compound  symmetry  system  theory  angle of the motion from a ⟨111⟩ direction (for the defect's Li) [degrees]
diamond-cubic Ge  Fd-3m  Al on Ge's site next to interstitial Li, at the measured lattice, charge 0, C3v symmetry, local vibrational mode: the 4th highest of 4, shared by the defect's Al and Li  DFT-r2SCAN  2